Crystal & Symmetry & System & Method & Remark & Result \\
\hline
Rh3In4 & R-3m & (10-11) surface, 11.5 Å film & SCAN+rVV10 & doubtful: it includes the strain energy of another functional's geometry & surface energy 1.56 J/m2 \\
WNb$_5$C$_3$ & P3m1, trigonal & $\mathrm{Mo_{W}}$ defect, 1-in-4 replacement & DFT-HSE06 & - & energy of substitution -0.10 eV \\
ZrLu$_2$O$_5$ & Cmcm, orthorhombic & (001)-oriented surface, 16.1 Å thick layer & DFT-r2SCAN & - & surface energy 1.51 J/m2 \\
La2W2O9 & P-1 & Mo substituting for La (site 1 of 2), 1 in 4 & DFT-PBEsol & doubtful & calculated largest energy gap near the Fermi level 1.649 eV \\
ordered Cd$_{0.625}$Zn$_{0.375}$Se$_{0.75}$Te$_{0.25}$ & R3m, rhombohedral & $\mathrm{Cu_{Zn}}$ defect (site 1 of 3), 1-in-9 replacement & DFT-r2SCAN & - & length of lattice vector a 4.251 angstrom; lattice parameter c 85.17 angstrom; average bond length at the dopant site (4 nearest neighbors) 2.532 angstrom; volume change per atom -0.712 % \\
ZrBrCl & P21/m & sheet, 2 layers & r2SCAN+D3(BJ) & - & harmonic mean of the directional hole effective masses 0.915 m₀ \\
dizinc stannate & Cmmm, orthorhombic & (110)-oriented surface, 4.8 Å thick layer & DFT-HSE06 & - & average distance from each atom to its closest neighbor 1.928 angstrom; z$_{max}$ − z$_{min}$ of the slab's atomic positions 3.018 angstrom; closest atom–atom distance 1.891 angstrom \\
NbZrTe$_4$ & C2/m, monoclinic & sheet, layer count 2 & HSEsol & - & WF 4.82 eV \\
InGa4P4Sb & Imm2 & neutral Ga vacancy (next to 3 P and 1 Sb), 30-atom cell & TASK & - & calculated largest energy gap near the Fermi level 0.528 eV; calculated occupied-unoccupied gap 0.000 eV \\
ScAu5 & P-62m & (10-10) surface, 8.6 Å film & SG4 & - & WF 4.65 eV \\
AlB2-type hafnium diboride & P6/mmm, hexagonal & (11$\bar{2}$0)-oriented surface, 9.4 Å thick layer & MACE-MPA-0 (machine-learned potential) & - & surface energy 3.01 J/m2 \\
Sn$_2$NbS$_4$Se$_2$ & C2/m, monoclinic & sheet, layer count 3 & TM & - & DOS within ~0.2 eV of E$_F$ 0.236 states/eV per atom \\
AlIn$_5$N$_5$As & P1, triclinic & - & SG4 & - & DOS within ~0.4 eV of E$_F$ 0.071 states/eV per atom \\
YNaPO$_4$F & C2/m, monoclinic & - & AM05 & - & calculated largest energy gap near the Fermi level 5.755 eV; calculated occupied-unoccupied gap 5.755 eV \\
Mg4Pd2GaAl & P-6m2 & - & DFT-PBEsol & - & compression modulus 81 GPa \\
Au$_2$InSb & Pmmn, orthorhombic & (100)-oriented surface, 4.3 Å thick layer & DFT-PBEsol & - & WF 4.32 eV \\
NiNbAs & - & (100) film, t ≈ 9 Å, outermost As atoms replaced with P & DFT-r2SCAN & - & DOS within ~0.2 eV of E$_F$ 0.519 states/eV per atom \\
Heusler InPt$_2$Sc & - & (110)-oriented surface, 6.9 Å thick layer & DFT-PBEsol & - & surface energy 1.25 J/m2 \\
Mo$_2$V & Cmcm, orthorhombic & (010)-oriented surface, 19.5 Å thick layer & DFT-r2SCAN & - & average distance from each atom to its closest neighbor 2.639 angstrom; z$_{max}$ − z$_{min}$ of the slab's atomic positions 17.42 angstrom; closest atom–atom distance 2.610 angstrom \\
ordered Ga$_2$GeSe$_{0.5}$S$_{0.5}$ & I$\bar{4}$, tetragonal & - & WC & - & calculated band gap 0.37 eV \\
Pd$_3$B & Pnma, orthorhombic & $\mathrm{Pt_{Pd}}$ defect (13-fold site), 1-in-24 replacement & r2SCAN+SOC & doubtful: it includes the strain energy of another functional's geometry & energy of substitution 0.00 eV \\
ordered Cd$_{0.2}$Mg$_{0.8}$O & I$\bar{4}$, tetragonal & - & N12 & - & calculated band gap 2.69 eV \\
WRh3 & Pmmn & (001) surface, 14.2 Å film & PET-OMat-S (machine-learned potential) & - & surface energy 2.29 J/m2 \\
Sc8AsPS4 & Amm2 & - & DFT-r2SCAN & doubtful: the cell and its end members may not have kept one structure & energy relative to the composition-weighted average of Sc$_4$AsS$_2$ and Sc$_4$PS$_2$ in their Cmcm forms -1.015 meV per atom \\
ZrBi$_2$SrO$_6$ & R3, rhombohedral & $\mathrm{Ge_{Bi}}$ defect (site 2 of 2), 1-in-8 replacement & DFT-HSE06 & doubtful: the result may have an error that comes from the set-up or the analysis & average bond length at the dopant site (6 nearest neighbors) 2.492 angstrom \\
Ca$_2$BN$_2$F & Pnma, orthorhombic & (001)-oriented surface, 14.9 Å thick layer & HISS & - & valence band maximum below the vacuum level 5.58 eV \\
B2 NiAl & Pm-3m & Zn substituting for Al, 12.5% Zn & DFT (LDA) & - & DOS within ~0.4 eV of E$_F$ 0.479 states/eV per atom \\
CdSiAs2 & P-4m2 & - & DFT-HSE06 & - & DOS within ~0.4 eV of E$_F$ 0.050 states/eV per atom \\
ZrTi3V2Si6 & Pm & neutral Ti vacancy (next to 8 Si, 2 Ti and 2 V), 24-atom cell, from the pure elements & DFT-r2SCAN & - & energy of formation 2.03 eV \\
CrZrV$_2$N$_4$ & Pmmm, orthorhombic & - & HISS & - & average volume per atom 10.0 Å³/atom \\
GeSbTe3 & P21/m & sheet, 1 layer & r2SCAN+rVV10 & - & WF 4.95 eV \\
Ni$_4$Fe & C2/m, monoclinic & - & DFT-PBEsol & - & closest atom–atom distance 2.451 angstrom \\